First-principles data

* simple cubic arsenic: PBE density of states N(E) averaged over approximately E_F ± 0.2 eV 0.441 states/eV per atom